Calculated properties

Within Boltzmann equation in PET-OMat, on a structure that the potential relaxed and DFT didn't, LiTm2PS2 (space group P63mc, #186) (temperature: 300) is found to have an off-diagonal share of the lattice thermal conductivity at 300 K in an MLIP-based BTE calculation of 2 %, a MLIP-BTE ratio of four-phonon to total scattering for heat-conducting modes at T = 300 K of 9 % and a Λ50 at 300 K (phonon BTE, MLIP) of 33.1 nm.
Cs2TiO3 (space group Cmce, #64) was studied in r2SCAN+rVV10, where its E_f equals -2.67 eV atom⁻¹.
LiSrAs (space group Pnma, #62) was studied in optB86b-vdW, where its total magnetic moment per atom equals 0.00 μB per atom.
Within DFT (PBE), ZrCu4Al8 (space group I4/mmm) is found to have an atomic volume of 14.9 Å³ per atom.
Within r2SCAN+rVV10, AlC2N3Te (space group Pmmn, #59) is found to have an E_f of -0.04 eV atom⁻¹.
Within r2SCAN+rVV10, PbSnS2 (space group R3m, #160) is found to have an E_f of -0.54 eV atom⁻¹.
Within r2SCAN meta-GGA, Ca3Si2O7 (space group P21/c) is found to have a static k value of 9.0.
Within r2SCAN meta-GGA, Li4Ru (space group I4/m, #87) is found to have an atomic volume of 14.3 Å³ per atom.
Within r2SCAN+rVV10, Lu2CBi (space group P63/mmc, #194) is found to have a ρ_calc of 11.50 g/cm³, an energy relative to the most stable decomposition products of -40 meV atom⁻¹, an atomization energy per atom of 5.64 eV atom⁻¹ and a density of states at the Fermi energy of 0.23 per eV per atom.
Within r2SCAN meta-GGA, Ru3OsSi4 (space group R-3m) is found to have a total magnetic moment per atom of 0.00 μB per atom.
Within Boltzmann equation in PET-MAD, on a structure that the potential relaxed and DFT didn't, chalcopyrite CuBS2 (temperature: 300) is found to have an off-diagonal share of the lattice thermal conductivity at 300 K in an MLIP-based BTE calculation of 2 %, a MLIP-BTE ratio of four-phonon to total scattering for heat-conducting modes at T = 300 K of 11 % and a Λ50 at 300 K (phonon BTE, MLIP) of 159.4 nm.
Within r2SCAN+rVV10 with independent particles and HSE06's gap, where absorption reaches 1 per μm, Mg6Al6Ge4S19 (space group Pm, #6) (gap: HSE06, wavelength: 589, thickness: 500) (remark: by direct transitions alone, 0.24 eV above the indirect gap) is found to have a photon energy at α = 1 × 10⁴ cm⁻¹ of 2.83 eV.